Simulation summary

Calculations on V_O defect in amorphous In-Ga oxide, In/Ga = 1/1 (180-atom sample no. 2) with HISS + transition-state theory with r²SCAN prefactors (remark: a learned potential made the glass; not checked against measurements; corrected for the glass's own relaxation) yield a log10(D [cm²/s]) (q = +2, T = 100 °C) of -19.8, a log10(D [cm²/s]) (q = +2, T = 200 °C) of -15.8, a log10(D [cm²/s]) (q = +2, T = 300 °C) of -13.2 and a log10(D [cm²/s]) (q = +2, T = 400 °C) of -11.4. With DFT-r2SCAN, we obtain for a Ga dangling bond (backed by three N) with added H near the interface of Al2O3 on Al0.25Ga0.75N(0001) (0.8 Å into the Al0.25Ga0.75N from interface 1, the Ga face, (0001), of Al0.25Ga0.75N against Al2O3) (remark: one site in one model; a lower structure may be missing; the passivant doesn't stay bonded at the defect; the defect moves or rebonds away from this site; not checked against measurements) a binding energy (positive if bound) relative to interstitial H 5.0 Å into the Al0.25Ga0.75N (Fermi level at the VBM of Al0.25Ga0.75N) of 0.17 eV. Calculations on V_O defect in amorphous In-Ga-Zn oxide, In/Ga/Zn = 3/2/1 (174-atom sample no. 8) with HISS (remark: a learned potential made the glass; not checked against measurements) yield an E_CBM − ε(+2/0), each charge state in its own ground-state site of 0.26 eV. With DD-PBE0 on HSE06 geometries, we obtain for the complex formed by H at an interstitial site and F at an interstitial site (H_i–F_i) in low quartz (silicon(IV) oxide) (charge +1, spin 1/2, about C1 symmetry, nucleus: H with 1 O at 1.01 Å, part of the defect, 4.11 Å from the atom with the most spin) (remark: HSE06, which gave the structure, may spread the hole too far) an isotropic hyperfine constant a of the ¹H nucleus of 0.47 MHz, a T(¹H) (A∥ = A_iso + 2T) of 1.09 MHz and a spin density integrated over the atom's Voronoi cell of 0.000 electrons. With r²SCAN+rVV10, we obtain for a free-standing (100) film of 6 cation layers cut from α-PbO2-type (Pbcn) GeO2 (indexed on a 4.3 × 5.3 × 4.8 Å cell, bare) (remark: not checked against measurements) a ⟨d_bond⟩ in cation layer 1 from the surface (both faces averaged) of 1.837 angstrom, a ⟨d_bond⟩ in cation layer 2 from the surface (both faces averaged) of 1.885 angstrom and a ⟨d_bond⟩ in cation layer 3 from the surface (both faces averaged) of 1.891 angstrom. Calculations on the bond-breaking step that turns adsorbed SiClF into adsorbed SiF plus chlorine adatom on Si/Ti-terminated Ti5Si3(0001) with rev-vdW-DF2 (remark: the program warned about an electronic state; the barrier may be too low, as DFT didn't follow the whole path) yield a Si-Cl separation at the saddle point for the dissociating bond of 2.89 angstrom, an absolute value of the transition-state imaginary frequency, frozen slab of 15 cm-1, a net atomic Bader charges summed over the adsorbate in the transition state of -1.06 e and a ZPVE correction to the forward barrier height of -0.02 eV. Calculations on Mg on Ni's site in Ni2Al3 in P-3m1 with RPBE + defect scattering theory (remark: not checked against measurements) yield a Tr(Δρ0)/(3c) (c → 0) of 7.09 μΩ cm per at.%. With r²SCAN+rVV10, we obtain for the etch reaction 1/2 In2O3(s) + 3 HCl(g) + N2H4(g) → InCl3(N2H4)(g) + 1.5 H2O(g) of solid In2O3 in Ia-3 (remark: the last uptake includes an O atom's return to its site) an energy of the overall reaction per atom removed of -1.48 eV. With ωB97M-V/SMD//B3LYP-D4, we obtain for the first intermediate in the aqueous cleavage of the Si-Sn bond of SiH2(OH)-SnH3 (a cluster model of SiGeSn) by HF2⁻ (3 further explicit waters, etchant at 1 mol/L, direct path with no adduct; at this point: with the bond broken and a new group on the center) an IAO-derived charge of the silicon center of 1.43 e, a net atomic charge of the leaving Sn from IAO population analysis of -0.13 e and a Wiberg bond order of the new Si–F bond of 0.59. With DFT-r2SCAN, we obtain for an O atom (bonded to 2 In and 1 Ga; 2.83 Å from the defect) at an O vacancy holding one H (charge -1; as H on metal; the missing O was bonded to 1 In, 2 Ga and 1 Zn; nearest metals Zn at 1.5 Å, Ga at 1.8 Å, Ga at 2.1 Å, Zn at 2.6 Å and In at 3.6 Å) in amorphous multicomponent oxide with In, Ga and Zn cations in a mole ratio of 2:3:1 (remark: not checked against measurements; a learned potential made the glass; metals trap two of the electrons, and in HSE06 such forms are almost never as stable as charge +1; without the cell's charged background, about 0.2 eV higher per unit of positive charge; with the core hole its sign may differ) an initial-state contribution to the O 1s binding energy shift from the average over O atoms in the defect-free film of -0.25 eV and an O 1s binding energy shift in the initial-state approximation, relative to the same atom without the defect of 0.02 eV. With rev-vdW-DF2//r²SCAN+rVV10, we obtain for tBuOH adsorbed on fluorinated α-Al2O3(0001), with 15.3 bridging F per nm² (coverage 0.73 per nm², intact) (remark: not checked against measurements) a ΔE_ads (negative means binding) of -0.29 eV. Calculations on the reaction Cl* + H* → HCl(g) (recombinative desorption; both atoms leave one Ge atom) with both atoms from the first of two neighbouring top atoms that aren't dimerised (GeH-Cl and GeH-H) on otherwise H-covered Si(001)-2×1, with its top three layers of Ge (2.36 nm² cell) with r²SCAN+rVV10 (remark: this method missed its lab check on barriers) yield an activation energy of 1.83 eV and a ΔE‡_rev (adsorbed products) of 0.64 eV. With PBE0-D3(BJ) on r²SCAN+rVV10 geometries, we obtain for one H2O molecule in a-C:H with 36 at.% H (modeled as C96H54) (remark: not checked against measurements; the glass is a bond-switching model; for the intact gas, which may also react with the glass) an activation energy for permeation, from the gas phase to the top of the easiest path through the glass (median of 5 cells) of 0.99 eV and a median migration energy Em of 5 model cells (deepest site to the peak of the lowest-barrier path across the glass) of 1.36 eV. With r²SCAN+rVV10, we obtain for monoclinic HfO2, space group P21/c, with Sn substituted on 37.5% of the cation sublattice (stress-free, one quasi-random Hf20Sn12O64 cell) (remark: the monoclinic phase is strongly distorted) a mean Bader charge on Sn atoms of 2.60 e, a mean Bader charge on Hf atoms of 2.74 e and a mean Bader charge on O atoms of -1.34 e. Calculations on B at the Σ3 (111)[1-10] symmetric tilt grain boundary (coherent twin) in fcc Rh (interstitial, 3.2 solute atoms per nm²) with PBEsol + Landauer transport (remark: the same calculation in r2SCAN missed its lab check on pure metals' clean boundaries; the solute hardly binds there; the solute's site lies off the boundary plane; may not be converged) yield a solute-induced increase in specific grain boundary resistance of 0.072 fΩ m², a specific resistance (resistance × area) of 0.150 fΩ m², a R̄ of 24.8 % and an area-normalized Landauer conductance of 1.656 ×10¹⁵ S/m². Calculations on a polar o-phase (Pca21) Hf0.5Zr0.5O2 (111) layer between two grounded Pd (111) contacts (6 cation planes thick, ordered alloy, fcc Pd strained to fit the film, abrupt single-domain model, polarization counted from cubic fluorite) with spin-polarized r²SCAN+rVV10 on geometries relaxed without spin (remark: the same calculation in r2SCAN+rVV10 missed its lab check; includes any change in the interface's bonding) yield an n-type Schottky barrier for P away from the electrode relative to P toward it of 0.17 eV.